Relaxed structures from a DFT study of the reaction Si2Cl6* → 2 SiCl3* on Si-terminated Mo3Si(110) precovered with 3.0 CO per nm²

They can include metastable forms and reference structures, such as a clean host or a free molecule. Learned potentials proposed many of the starting structures, and made any amorphous part.

A slab (C4Mo48O4Si24), relaxed in rev-vdW-DF2 with the first 32 atoms held:
80
Lattice="11.9807 0 0 -3.9936 11.2955 0 0 0 25" pbc="T T F"
Si 5.99 0 6
Si 9.984 1.412 6
Si 1.997 2.824 6
Si 5.99 4.236 6
Si -1.997 5.648 6
Si 1.997 7.06 6
Si 5.99 8.472 6
Si -1.997 9.884 6
Mo 0.499 0.706 6.865
Mo 3.494 0.706 6.865
Mo -0.499 3.53 6.865
Mo 8.486 3.53 6.865
Mo 4.493 6.354 6.865
Mo 7.488 6.354 6.865
Mo 0.499 9.178 6.865
Mo 3.494 9.178 6.865
Mo 7.987 0.706 7.729
Mo 5.99 2.118 7.729
Mo 3.994 3.53 7.729
Mo 1.997 4.942 7.729
Mo 0 6.354 7.729
Mo -1.997 7.766 7.729
Mo 7.987 9.178 7.729
Mo 5.99 10.589 7.729
Mo 1.498 2.118 8.594
Mo 10.483 2.118 8.594
Mo 6.489 4.942 8.594
Mo 9.485 4.942 8.594
Mo 2.496 7.766 8.594
Mo 5.491 7.766 8.594
Mo -1.498 10.589 8.594
Mo 1.498 10.589 8.594
Si 11.976 0.007 9.437
Si 3.992 1.408 9.429
Si 7.995 2.822 9.437
Si -0.005 4.23 9.434
Si 4.005 5.649 9.43
Si 7.984 7.057 9.429
Si -0.003 8.483 9.43
Si 3.99 9.878 9.439
Mo 9.431 0.631 10.323
Mo 6.515 0.8 10.313
Mo 5.469 3.427 10.311
Mo 2.583 3.595 10.318
Mo 1.433 6.262 10.312
Mo -1.466 6.457 10.318
Mo -2.586 9.122 10.311
Mo 6.569 9.233 10.314
Mo 1.993 0.709 11.15
Mo 3.987 7.752 11.146
Mo 1.986 9.167 11.146
Mo 0.014 2.135 11.156
Mo 9.995 3.549 11.157
Mo 7.991 4.94 11.151
Mo 5.99 6.341 11.156
Mo -0.012 10.585 11.155
Mo 4.408 10.47 12.037
Mo 0.467 4.897 12.132
Mo 3.56 5.029 12.07
Mo -0.439 7.858 12.07
Mo 4.394 1.978 12.244
Mo 8.388 7.628 12.245
Mo 7.589 2.234 12.265
Mo 7.563 10.726 12.264
Si 6.058 0.058 12.669
Si 9.957 1.375 12.671
Si 2.029 2.901 12.687
Si 5.928 4.155 12.671
Si -1.935 5.704 12.687
Si 1.951 6.995 12.684
Si 6.022 8.556 12.67
Si -2.052 9.799 12.67
C 4.347 2.01 14.27
C 7.602 2.156 14.29
C 8.446 7.617 14.272
C 7.479 10.727 14.289
O 4.318 2.001 15.425
O 7.613 2.139 15.445
O 8.456 7.602 15.427
O 7.456 10.742 15.444
